Simulation summary

When a vacancy of Ga next to a vacancy of P in zinc-blende GaP [F-43m] (charge +1, spin 1/2, about Cs symmetry, nucleus: P with 4 Ga at 2.36 to 2.38 Å, 3.84 Å from the atom with the most spin) is calculated with DD-PBE0 on HSE06 geometries (remark: the isotropic part lacks core polarization), the A_iso(³¹P) is 27.3 MHz and the dipolar ³¹P hyperfine coupling T (A∥ = A_iso + 2T) is 16.5 MHz.